Calculated properties

formula & space group & theory & result & measured \\
\hline
Ni2Y2S5 & Cmc21 & DFT-r2SCAN & enthalpy of formation -1.47 eV per atom & - \\
Ba3CaSi2O8 & P-3m1 & DFT-r2SCAN & bulk modulus B 91 GPa & - \\
B27 titanium monosilicide(110) & - & DFT-r2SCAN & specific surface energy 1.91 J m⁻² & - \\
V3Sb2 & P21/m & r2SCAN+rVV10 & density 7.28 g/cm^3; cohesive energy (E_coh) 4.32 eV per atom; D(EF) 0.248 per eV per atom & V3Sb2 (Fe3Sn2 type, R-3m): density = 7.27 g/cm³ (X-ray density, X-ray diffraction) \\